DFT results

VSSe, ultrathin sheet by PBE+U => net spin moment 0.33 Bohr magnetons per atom
monoclinic manganous chloride [C2/m] by HSE06 hybrid DFT => net spin moment 0.00 Bohr magnetons per atom
Mn3Sn [P63/mmc], spins ferromagnetic by LAK => net spin moment 2.96 Bohr magnetons per atom
manganese aluminium boride MAB phase [Cmmm], ferromagnetic (001) planes stacked antiferromagnetically by GGA-PBE => net spin moment 0.00 Bohr magnetons per atom